First-principles data

With r2SCAN+rVV10, we obtain for Li single atom + V_Se(top) + V_Se(bottom), same column, in free-standing 1H-MoSe$_{2}$ monolayer (at the highest point of the minimum-energy path through the sheet) a deformation energy, E$_{def}$, of the 2D sheet of 2.54 eV.